First-principles data

Compound & Symmetry & Case & Functional & Remark & Result \\
\hline
tetragonal In$_2$AlGaSe$_4$ & I$\bar{4}$2m & - & MS2 & - & N(E) within ~0.4 eV of E$_F$ 0.113 states/eV per atom; mixing energy relative to InGaSe$_2$ and InAlSe$_2$ in the I4/mcm structure -0.415 meV atom⁻¹ \\
trigonal Sn$_3$ZrS$_7$Te & P3m1 & - & LDA & - & N(E) within ~0.4 eV of E$_F$ 0.156 states/eV per atom \\
orthorhombic PbSi$_7$C$_2$Ge$_6$ & Imm2 & - & SG4 & - & N(E) within ~0.4 eV of E$_F$ 0.256 states/eV per atom \\
monoclinic HfNbSi$_4$C$_6$ & Cm & - & SCAN+rVV10 & - & N(E) within ~0.4 eV of E$_F$ 0.296 states/eV per atom \\
Cu5Au & P2/m & - & HSE06 & - & N(E) within ~0.4 eV of E$_F$ 0.235 states/eV per atom \\
tetragonal Pb$_2$NiN$_2$ & I4/mmm & keeping the Ca$_2$NiN$_2$ lattice & PBEsol & doubtful: it relaxed to a cell whose proportions differ from the given one's by over 8% & N(E) within ~0.4 eV of E$_F$ 0.749 states/eV per atom; Γ-point frequency of the computational cell's topmost phonon branch 534.9 1/cm \\
LaYSc2Au4Al4 & C2/m & on the lattice of LaYSc2Au4Ga4 & vdW-DF2 & - & N(E) within ~0.4 eV of E$_F$ 0.679 states/eV per atom \\
orthorhombic Sr$_2$Ni$_2$InSn$_5$ & Amm2 & - & PBEsol & - & N(E) within ~0.4 eV of E$_F$ 0.366 states/eV per atom; Γ-point frequency of the computational cell's topmost phonon branch 232.4 1/cm \\
trigonal In$_2$Al$_4$N$_5$P & P3m1 & - & HSE06 & - & N(E) within ~0.4 eV of E$_F$ 0.032 states/eV per atom; Hill shear modulus 66.92 GPa; VRH Young's modulus 175.3 GPa; elastic tensor component C$_{11}$ 243.3 GPa; elastic tensor component C$_{12}$ 99.95 GPa; elastic tensor component C$_{13}$ 101.0 GPa \\
orthorhombic Ta$_2$NbCo$_6$Cu$_3$ & Immm & - & HSE06 & - & N(E) within ~0.4 eV of E$_F$ 0.218 states/eV per atom; mixing energy relative to NbCo$_2$Cu and TaCo$_2$Cu in the Fm$\bar{3}$m structure 0.388 meV atom⁻¹ \\
Hf4ZrS9Te & P3m1 & +3% uniaxial strain along [11-20] & r2SCAN+D3(BJ) & - & N(E) within ~0.4 eV of E$_F$ 0.184 states/eV per atom; E(ε) − E(0) 7.957 meV atom⁻¹; uniaxial tensile stress (negative in compression) 3.664 GPa \\
trigonal SnCd$_5$Se$_5$Te & P3m1 & - & WC & - & N(E) within ~0.4 eV of E$_F$ 0.171 states/eV per atom \\